Simulation summary

- C4H2BN (space group R3m): the Wannier-Mott model (on r2SCAN's masses and permittivity) (remark: by the Wannier-Mott model) calculated binding energy of the exciton that the optical gap counts 0.20 eV